Task: estimate the r2SCAN+rVV10 result for antipolar orthorhombic (Pbca) Hf₀.₅Zr₀.₅O₂ co-doped with 6.25 cat.% Sr and 6.25 cat.% W (unstressed, disorder represented by a single Hf₁₄Zr₁₄Sr₂W₂O₆₄ quasirandom cell).
Answer: ECN of W 6.6, average first-shell bond length of W 1.982 Å, ECN of O 3.3 and average first-shell bond length of O 2.125 Å